Compound	System	Method	Remark	d_NN(N–C) [angstrom]	Radial force constant of the shortest N–C pair [eV/Å²]	Interatomic distance r(N–C) to the 2nd through 3rd closest C atoms [angstrom]	Radial force constant k_r between N and each of the 2nd to 3rd closest neighbouring C atoms [eV/Å²]
cubic diamond (C)	N_i, net charge +1 e	HSE06	from a small supercell, whose images affect the defect strongly	1.25	71.2	1.39	29.3